Sr<sub>5</sub>Ga<sub>2</sub> (space group C2/c, No. 15), (001)-oriented surface, 12.1 Å slab | hybrid DFT (HSE06) (remark: doubtful: it includes the strain energy of another functional's geometry) | surface energy γ 0.57 J/m^2
Ca5Ag (space group C2/m), (010) surface, 7.7 Å film | vdW-DF2 (remark: doubtful: it includes the strain energy of another functional's geometry) | surface energy γ 0.62 J/m^2
Ge<sub>2</sub>Bi<sub>2</sub>Se<sub>5</sub> (space group Cm, No. 8), (010)-oriented surface, 5.7 Å slab | DFT (r2SCAN) | surface energy γ 0.10 J/m^2
Ga<sub>3</sub>P<sub>2</sub>As (space group Cc, No. 9), (010)-oriented surface, 17.5 Å slab | HISS | theoretical energy gap 1.93 eV